First-principles data

r²SCAN gives ScZn2Al (Cmcm) an imaginary part of the interband dielectric function at 0.5 eV of 36, an imaginary part of the interband dielectric function at 0.75 eV of 39, an imaginary part of the interband dielectric function at 1 eV of 44, an imaginary part of the interband dielectric function at 1.25 eV of 35, an imaginary part of the interband dielectric function at 1.5 eV of 32 and an imaginary part of the interband dielectric function at 2 eV of 19. r²SCAN gives Fe3Ge2Sc (P6_3/mmc) an imaginary part of the interband dielectric function at 3 eV of 11 and an imaginary part of the interband dielectric function at 5 eV of 8.0. r²SCAN predicts that Ca3PdPt8 (R3m) has an imaginary part of the interband dielectric function at 3 eV of 11 and an imaginary part of the interband dielectric function at 5 eV of 5.6. r²SCAN gives BSi3V5 (P6_3/mcm) an imaginary part of the interband dielectric function at 0.5 eV of 102, an imaginary part of the interband dielectric function at 0.75 eV of 63, an imaginary part of the interband dielectric function at 1 eV of 35, an imaginary part of the interband dielectric function at 1.25 eV of 29, an imaginary part of the interband dielectric function at 1.5 eV of 26 and an imaginary part of the interband dielectric function at 2 eV of 18.